* HfZrGe2O8 in C2, #5, neutral O vacancy (V_O) (site 2 of 2), 24-atom supercell, elemental reference states: PW91 (remark: doubtful: it includes the strain energy of another functional's geometry) formation energy 3.57 eV
* dhcp Al, neutral lattice vacancy (V_Al) (site 1 of 2), 36-atom supercell, elemental reference states: r²SCAN (remark: doubtful) formation energy 0.86 eV